First-principles data

orthorhombic Hg3Se2Te (No. 44) by Stillinger-Weber (force field) => shear modulus (Hill average) 16.92 GPa, Young's modulus (Hill average) 45.41 GPa, Poisson's ratio (Hill average) 0.342, longitudinal speed of sound in a polycrystal 2.930 km/s, transverse speed of sound in a polycrystal 1.435 km/s, elastic Debye temperature 154.6 K
cubic CoCu (No. 221) by MEAM (force field) => shear modulus (Hill average) 42.04 GPa, Young's modulus (Hill average) 115.7 GPa, energy relative to the Cm structure 163.5 meV/atom, Poisson's ratio (Hill average) 0.376